We ran r²SCAN on HSE06 geometries on Cr on B's site in BN (space group F-43m) (charge -1, spin 2, about Cs symmetry, nucleus: B with 4 N at 1.50 to 1.58 Å, 2.61 Å from the atom with the most spin) and found that its e²qQ/h for ¹¹B is -0.50 MHz and its Voronoi spin population of the atom is 0.028 electrons.